Simulation summary

the splitting of surface-bound Si$_2$H$_6$ into adsorbed SiH$_3$SiH$_2$ and one hydrogen adatom on the silicon-terminated (110) face of Mo$_3$Si precovered with 7.4 bromine atoms per square nanometer (1.35 nm² cell) was studied in rev-vdW-DF2 (remark: the layer rearranges into a higher form than its reference, and a lower one may exist), where its Si–H distance in the transition state, breaking bond equals 2.28 Å, its rigid-slab imaginary frequency at the first-order saddle point, given as a positive number equals 524 1/cm, its net charge on the adsorbate at the saddle point (Bader partitioning) equals -0.31 e and its ZPE correction to E$_a$,fwd equals -0.05 eV. the reaction Si3H8* → SiH3SiH2SiH2* + H* on Ru/Si-terminated CsCl-type RuSi(110) precovered with 14.4 Si per nm² (0.97 nm² cell) was studied in rev-vdW-DF2, where its Si–H distance in the transition state, breaking bond equals 1.76 Å, its rigid-slab imaginary frequency at the first-order saddle point, given as a positive number equals 299 1/cm, its net charge on the adsorbate at the saddle point (Bader partitioning) equals -0.32 e and its ZPE correction to E$_a$,fwd equals -0.10 eV.